DFT results

We ran r2SCAN on HSE06 geometries on B on C's site in 3C-SiC [F-43m] (3C polytype, charge +1, spin 1, about C3v symmetry, nucleus: C with 4 Si at 1.88 to 1.89 Å, 6.16 Å from the atom with the most spin, mean of 6 alike) (remark: the ground state is unsure) and found that its spin density integrated over the atom's Voronoi cell is 0.020 electrons.
When Al_Si-Ni_i in c-Si (charge 0, spin 1/2, about Cs symmetry, nucleus: Si with 4 Si at 2.36 Å, 5.88 Å from the atom with the most spin, mean of 2 alike) is calculated with PBEsol on HSE06 geometries, the spin density integrated over the atom's Voronoi cell is 0.018 electrons.
We ran HSE06 on N on O's site in monoclinic HfO2 [P21/c] (charge +2, spin 1/2, on the O site with 3 Hf at a mean 2.08 Å, about C1 symmetry, nucleus: Hf with 7 O at 2.05 to 2.27 Å, 3.1 Å from the atom with the most spin) and found that its spin density integrated over the atom's Voronoi cell is 0.005 electrons, its integrated p spin density inside the atomic PAW sphere is 0.001 electrons and its integrated d spin density inside the atomic PAW sphere is 0.004 electrons.
When Al_Si-As_Si in quartz (SiO2) [#154] (charge +1, spin 1/2, about C1 symmetry, nucleus: Al with 4 O at 1.68 to 1.81 Å, part of the defect, 1.81 Å from the atom with the most spin) is calculated with r2SCAN on HSE06 geometries (remark: HSE06, which gave the structure, may spread the hole too far), the spin density integrated over the atom's Voronoi cell is -0.013 electrons.